Within r²SCAN+U, GeO<sub>4</sub>V (#82) (absolute temperature 300 K) is found to have a cubic anharmonicity of the forces at classical thermal amplitudes as a percentage of the harmonic term of 16, a four-phonon percentage of the total scattering rate of heat-carrying phonons of 38 and a percentage of κ<sub>lat</sub> carried by phonon coherences of 4.
Within r²SCAN+SOC, AlFe<sub>5</sub>Zn<sub>2</sub> (#139) is found to have a magnetocrystalline anisotropy constant of -1.05 MJ/m³ and an E<sub>MCA</sub> of -0.13 meV per magnetic atom.
Within r2SCAN, IrRh<sub>4</sub>Sb<sub>3</sub>Sr<sub>2</sub> (#115) is found to have an iridium electric field gradient (V<sub>zz</sub>) of 7.99 ×10²¹ V/m² and an EFG asymmetry (Ir) of 0.00.
Within r2SCAN, C15 PuRh<sub>2</sub> is found to have an unscreened Drude plasma energy of 3.74 eV, a minimum Drude plasma frequency over polarization directions of 3.63 eV, an energy of the lowest-lying plasmon of 10.14 eV, a plasmonic FOM (−Re ε/Im ε) at 633 nm of 0.32, a solar absorptance α<sub>s</sub> (opaque) of 34 % and a visible transmittance T<sub>vis</sub> at a film thickness of 10 nm of 18 %.